DFT results

| Formula | Symmetry | System | Theory | Remark | Result |
|---|---|---|---|---|---|
| Sn4GeSi3 | Amm2 | Al substituting for Ge, 1 in 4 | DFT-PBEsol | - | substitution energy 0.55 eV |
| Ca2 Mg1 Ni2 | Immm, No. 71 | - | r2SCAN+rVV10 | - | volume 20.6 Å^3/atom |
| C1 Hf1 N1 Zr1 | P3m1, No. 156 | point defect $\mathrm{Ta_{Hf}}$ (next to 6 C), 1 out of 8 | DFT-r2SCAN | - | mean density of states in a window of roughly ±0.4 eV centred on E$_{F}$ 0.253 states/eV per atom |
| Au2 Ba1 Mg1 (10-10) | R-3m, No. 166 | 8.1 Å thin film | DFT-HSE06 | - | calculated bandgap energy 0.00 eV |
| B2 C1 Ca1 Pt2 | I4/mmm, No. 139 | neutral point defect $\mathrm{C_{B}}$, 30 atoms/cell | DFT-r2SCAN | - | average nearest-neighbor outward relaxation at the defect site 0.073 Å; max. displacement of host atoms 0.109 Å |
| Nb3CN2 | R32 | Sb substituting for Nb (site 1 of 2), 1 in 24 | DFT-PBEsol | - | mean density of states in a window of roughly ±0.4 eV centred on E$_{F}$ 0.364 states/eV per atom |
| Ag1 Ba2 I1 O6 | R-3, No. 148 | point defect $\mathrm{Br_{I}}$, 1 out of 4 | DFT-r2SCAN | doubtful | average nearest-neighbor distance at the 6-coordinate dopant site 1.839 Å |
| As3 Ga1 In2 | P2$_{1}$, No. 4 | - | DFT-HSE06 | - | calculated largest E$_{g}$ near the Fermi energy 0.649 eV; calculated gap between the highest occupied and lowest unoccupied levels 0.649 eV |